Crystal	System	Method	Average bond length for the stretching mode [Å]
(101) surface of α-cristobalite SiO<sub>2</sub> with 4.9 Q³ silanols/nm²	band of the antisymmetric N-C stretch of CH3 bonded to N (mixed with the rock of CH3 bonded to N; 3 modes per cell) at the reacting site before the step O-Mo(NMe2)3* → O-MoH(NMe2)2* + MeN=CH2 (earlier: Mo(NMe2)4 binds at O-H and loses NMe2 as HNMe2), slab model with a cell area of 1.6 nm²	rev-vdW-DF2	1.464